HSE run on CuAu-ordered Ga₀.₅Al₀.₅As, Cu atom occupying a Ga lattice site, atomically ordered alloy finished: minimum Cu–As interatomic distance in charge state 0 = 2.38 angstrom, Δr(Cu) from the lattice site, q = 0 = 0.04 angstrom, minimum Cu–As interatomic distance in charge state -1 = 2.39 angstrom, Δr(Cu) from the lattice site, q = -1 = 0.02 angstrom, minimum Cu–As interatomic distance in charge state -2 = 2.39 angstrom, Δr(Cu) from the lattice site, q = -2 = 0.01 angstrom
HSE run on As2Se3 (C2/m), interstitial Cu finished: minimum Cu–As interatomic distance in charge state +1 = 2.36 angstrom, minimum Cu–As interatomic distance in charge state -1 = 2.40 angstrom